Calculated properties

Crystal; Method; Most stable charge with Fermi level in mid gap [e]; Highest stable charge [e]; Lowest stable charge [e]
substitutional Zr on the W site next to S vacancy in freestanding 2H-WS2 monolayer; HSE06; -1; 0.00; -2
Ge on S's site in free-standing monolayer 2H-MoS2; dielectric-dependent range-separated hybrid r2SCAN; 0.00; 1; -2